According to DFT (r2SCAN), ThCu₄Zn (F4̄3m) has a shear modulus of 38 GPa and a Young's modulus of 103 GPa.